DFT results

When In2ZnSeS3 in P1 is calculated with r2SCAN+rVV10 and r2SCAN, the hole polaron effective mass is 0.74 m0.
We ran DFT (r2SCAN) on Cd2OS in Cm and found that its hole polaron effective mass is 1.2 m0.
When Cu2B2SeS3 in C2 is calculated with DFT (r2SCAN), the hole polaron effective mass is 0.69 m0.
We ran DFT (r2SCAN) on magnesium germanium nitride in I-42d and found that its hole polaron effective mass is 1.7 m0.
When MoZnMg2N4 in I-42m is calculated with DFT (r2SCAN), the hole polaron effective mass is 1.7 m0.
When Cu2MgGeTe4 in I-42m is calculated with r2SCAN+rVV10 and r2SCAN, the hole polaron effective mass is 0.52 m0.
We ran r2SCAN+rVV10 and r2SCAN on CdI2-type hafnium(IV) sulfide and found that its hole polaron effective mass is 1.3 m0.
We ran r2SCAN+rVV10 and r2SCAN on CsCl-type TlI in Pm-3m and found that its hole polaron effective mass is 1.7 m0.
When AgZn2GaTe4 in I-42m is calculated with r2SCAN+rVV10 and r2SCAN, the hole polaron effective mass is 0.49 m0.
We ran DFT (r2SCAN) on CuLiO in I4/mmm and found that its hole polaron effective mass is 4.4 m0.
We ran DFT (r2SCAN) on BiSrBaSbO6 in R3 and found that its hole polaron effective mass is 2.8 m0.
When Ga4CdAs4Se in R3m is calculated with DFT (r2SCAN), the hole polaron effective mass is 0.48 m0.
When Ca2Ta2O7 in C2/m is calculated with DFT (r2SCAN), the hole polaron effective mass is 7.5 m0.
When MgCu2SiTe3S in Cm is calculated with r2SCAN+rVV10 and r2SCAN, the hole polaron effective mass is 0.54 m0.
We ran DFT (r2SCAN) on Zn2GeSe4 in I-4 and found that its hole polaron effective mass is 0.68 m0.
When wurtzite-stannite CdCu2SiSe4 is calculated with DFT (r2SCAN), the hole polaron effective mass is 0.68 m0.
We ran r2SCAN+rVV10 and r2SCAN on Cd3HgSe4 in Pmn21 and found that its hole polaron effective mass is 1.1 m0.
When thorium tritelluride in P21/m is calculated with r2SCAN+rVV10 and r2SCAN, the hole polaron effective mass is 0.99 m0.
When BaMg3TiN4 in Cm is calculated with DFT (r2SCAN), the hole polaron effective mass is 2.6 m0.
We ran DFT (r2SCAN) on ZnCaSrP2 in Cmc21 and found that its hole polaron effective mass is 0.58 m0.
When CH2HgN5 in P21/c is calculated with r2SCAN+rVV10 and r2SCAN, the hole polaron effective mass is 4.5 m0.
When brookite (titanium(IV) oxide) is calculated with DFT (r2SCAN), the hole polaron effective mass is 2.8 m0.
When YSiTe3 in P-31m is calculated with r2SCAN+rVV10 and r2SCAN, the hole polaron effective mass is 0.76 m0.
We ran DFT (r2SCAN) on ZnBeSe2 in Cm and found that its hole polaron effective mass is 0.79 m0.
When AgTlS in Pnma is calculated with DFT (r2SCAN), the hole polaron effective mass is 1.1 m0.
When Bi2Al4O9 in Pbam is calculated with DFT (r2SCAN), the hole polaron effective mass is 6.0 m0.
When Zn5Se4S in P3m1 is calculated with DFT (r2SCAN), the hole polaron effective mass is 1.5 m0.
We ran DFT (r2SCAN) on In2Zn2O5 in R3m and found that its hole polaron effective mass is 11 m0.
We ran DFT (r2SCAN) on GaNi2Ti2Sb in I-42d and found that its hole polaron effective mass is 1.5 m0.
We ran r2SCAN+rVV10 and r2SCAN on Ba3SbBO3 in P63/mmc and found that its hole polaron effective mass is 1.8 m0.
When 6H-rubidium magnesium hydride is calculated with DFT (r2SCAN), the hole polaron effective mass is 1.6 m0.
We ran DFT (r2SCAN) on CuYCaS3 in Cmcm and found that its hole polaron effective mass is 1.9 m0.